Simulation summary

formula  space group  functional  result
MgGeP  R-3m  r2SCAN meta-GGA  imaginary dielectric function ε2 (interband only) at 0.5 eV 4.2; imaginary dielectric function ε2 (interband only) at 0.75 eV 5.6; imaginary dielectric function ε2 (interband only) at 1 eV 11; imaginary dielectric function ε2 (interband only) at 1.25 eV 7.0; imaginary dielectric function ε2 (interband only) at 1.5 eV 4.7; imaginary dielectric function ε2 (interband only) at 2 eV 2.5
Ag3NpBr6Cl2  C2/m  r2SCAN+rVV10  spontaneous magnetization 0.092 T; spin polarization ratio at the Fermi level 21 %